{"formula": "KTlO2", "sg": "R-3m", "xc": "r2SCAN+rVV10", "E_form [eV atom⁻¹]": -1.2}
{"formula": "Ba3In2Sn2", "sg": "No. 71", "xc": "DFT-r2SCAN", "E_form [eV atom⁻¹]": -0.7}
{"formula": "Sr2CrTcO6", "sg": "No. 12", "xc": "r2SCAN+U", "E_form [eV atom⁻¹]": -2.6}
{"formula": "AgCuAl2Te4", "sg": "No. 82", "xc": "r2SCAN+rVV10", "E_form [eV atom⁻¹]": -0.4}
{"formula": "YOsB", "sg": "No. 62", "case": "no spin", "xc": "DFT-r2SCAN", "E_form [eV atom⁻¹]": -0.4}
{"formula": "MgPdIn", "sg": "Pm", "xc": "r2SCAN+rVV10", "E_form [eV atom⁻¹]": -0.4}
{"formula": "MnTeO3", "sg": "No. 9", "xc": "r2SCAN+U", "E_form [eV atom⁻¹]": -1.5}
{"formula": "Bi4S3", "sg": "No. 160", "xc": "r2SCAN+rVV10", "E_form [eV atom⁻¹]": -0.1}
{"formula": "Cs4Ni3F10", "sg": "No. 64", "xc": "r2SCAN+U", "E_form [eV atom⁻¹]": -2.7}
{"formula": "CaCu5-type LaCo5", "xc": "DFT-PBE", "E_form [eV atom⁻¹]": 0.0}
{"formula": "V(P2)(SO4)", "sg": "No. 85", "xc": "r2SCAN+U", "E_form [eV atom⁻¹]": -1.1}
{"formula": "Cs2Ca3Br8", "sg": "No. 166", "xc": "DFT-r2SCAN", "E_form [eV atom⁻¹]": -2.2}
{"formula": "BaAl2TiO6", "sg": "No. 1", "xc": "r2SCAN+U", "E_form [eV atom⁻¹]": -3.3}
{"formula": "CoSb3 skutterudite", "xc": "DFT-r2SCAN", "E_form [eV atom⁻¹]": -0.1, "experiment": "formation enthalpy -67 kJ/mol, or -0.174 eV/atom (skutterudite)"}
{"formula": "γ-Na2BeF4", "sg": "Pnma", "xc": "r2SCAN0", "E_form [eV atom⁻¹]": -3.3}
{"formula": "Cs4BSe2I3", "sg": "No. 12", "xc": "DFT-r2SCAN", "E_form [eV atom⁻¹]": -1.3}
{"formula": "Sc4Zr3O12", "sg": "R3", "xc": "DFT-PBE", "E_form [eV atom⁻¹]": -3.5}
{"formula": "Nd3GaO6", "sg": "Cmc21", "xc": "DFT-r2SCAN", "E_form [eV atom⁻¹]": -3.3}
{"formula": "GdTa5Os4", "sg": "No. 83", "xc": "DFT-r2SCAN", "E_form [eV atom⁻¹]": -0.3}
{"formula": "Ba2CrUO6", "sg": "No. 225", "xc": "r2SCAN+U", "E_form [eV atom⁻¹]": -3.3}
{"formula": "Li2MnSiO4", "sg": "No. 9", "xc": "r2SCAN+U", "E_form [eV atom⁻¹]": -2.6}
{"formula": "YbSbO4", "sg": "No. 141", "xc": "DFT-r2SCAN", "E_form [eV atom⁻¹]": -2.2}
{"formula": "Na3LuF6", "sg": "No. 148", "xc": "DFT-r2SCAN", "E_form [eV atom⁻¹]": -3.5}
{"formula": "FeTa4S8", "sg": "No. 194", "xc": "DFT-r2SCAN", "E_form [eV atom⁻¹]": -1.2}